First-principles data

[AK13] B-ditantalum pentoxide: calculated energy band gap = 3.74 eV; vs experiment: Ta2O5 (phase not stated): band gap = 4.0 eV
[r²SCAN] V₂Hf₂O₇ (space group C2/m): calculated energy band gap = 0.88 eV
[PBEsol] Pb₂Ge₂SSe₃ (space group Cmmm): calculated energy band gap = 0.00 eV
[PBEsol] CeReIn₅ (space group P4/mmm): calculated energy band gap = 0.00 eV